Simulation summary

Formula  Method  Calculated bandgap energy [eV]
CdCl2-type nickel dioxide  LAK  1.66